L10 TiAl
functional: PBEsol
density of states within about 0.2 eV of the Fermi level: 0.898 states/eV per atom
mean Fermi velocity: 3.691 10⁵ m/s

Au in Im-3m, (110) facet, film thickness 4.6 Å
functional: PBE+rVV10L
density of states within about 0.2 eV of the Fermi level: 0.330 states/eV per atom

ordered W0.5Mo0.5N in P3m1
functional: LDA
density of states within about 0.2 eV of the Fermi level: 0.637 states/eV per atom

NiSi, thin (001)-oriented layer, ~11 Å thick
functional: PBE
density of states within about 0.2 eV of the Fermi level: 0.416 states/eV per atom

Ag2In3 in P-3m1, (0001) facet, film thickness 17.5 Å
functional: r2SCAN+D4
remark: doubtful
density of states within about 0.2 eV of the Fermi level: 0.307 states/eV per atom

WGeSi in C2/m, (001) surface, 18.1 Å film
functional: PBE
density of states within about 0.2 eV of the Fermi level: 0.355 states/eV per atom

AuAg3 in R-3m
functional: PBEsol
density of states within about 0.2 eV of the Fermi level: 0.255 states/eV per atom
mean Fermi velocity: 13.28 10⁵ m/s

WVO4 in Cmmm
functional: PBEsol
remark: not the ground state
density of states within about 0.2 eV of the Fermi level: 0.550 states/eV per atom
spin polarisation near the Fermi level: 15.79 %
largest spin moment on one atom: 1.031 μB

epsilon-Fe, (11-20) facet, film thickness 3.6 Å
functional: PW91
remark: doubtful
density of states within about 0.2 eV of the Fermi level: 2.014 states/eV per atom

fluorite-type Al2Cu in Fm-3m, (110) facet, film thickness 10.1 Å
functional: PBEsol+D3(BJ)
density of states within about 0.2 eV of the Fermi level: 0.325 states/eV per atom

FeB-type TiSi in Pnma, (001) facet, film thickness 5.0 Å
functional: PBE
density of states within about 0.2 eV of the Fermi level: 1.217 states/eV per atom

Th2Cu in I4/mcm, (101) surface, 6.7 Å film
functional: r2SCAN
density of states within about 0.2 eV of the Fermi level: 1.293 states/eV per atom